compound	case	method	remark	result
lone yttrium atom on a free-standing one-layer h-BN membrane with a 21.8° pentagon/heptagon tilt grain boundary of the N-N bonded type	saddle-point geometry for through-sheet diffusion	r2SCAN+rVV10	the highest hop lies on one face, not in the crossing	E_def(sheet) 1.21 eV
single Sr atom on freestanding 1T-PtS₂ monolayer with one S vacancy in the top S layer	saddle-point geometry for through-sheet diffusion	r2SCAN+rVV10	-	E_def(sheet) 4.90 eV
one Ga atom on free-standing monolayer 1H-MoSe2 with O in place of one Se of the upper face	at the transition state for passing through	r2SCAN+rVV10	-	E_def(sheet) 5.18 eV
one He atom on free-standing monolayer 1H-MoSe₂ with O in place of one Se of the upper face	TS geometry for crossing the membrane	r2SCAN+rVV10	-	sheet distortion energy ΔE_dist 1.04 eV; total spin moment M_s 0.00 μB; largest opposing on-site moment, absolute value inside the PAW augmentation sphere 0.62 μB; largest per-atom magnetic moment, absolute size within its PAW sphere 0.65 μB
one O atom on free-standing monolayer h-BN with a four-atom hole (one N and its three neighbours) whose 6 rim atoms are replaced by O	TS geometry for crossing the membrane	r2SCAN+rVV10	the top is that of leaving the landing site, not of the opening itself; changing places with one of the sheet's atoms may be far easier	sheet distortion energy ΔE_dist 0.00 eV; total spin moment M_s 2 μB
one Zr atom on suspended single-layer 1H-MoSe₂ with two adjacent Se2 double vacancies, each an empty column	saddle-point geometry for through-sheet diffusion	r2SCAN+rVV10	-	E_def(sheet) 0.91 eV
Cs adatom on free-standing single-layer hexagonal BN with an SW defect	saddle-point geometry for through-sheet diffusion	r2SCAN+rVV10	the atom heals the defect	E_def(sheet) 7.03 eV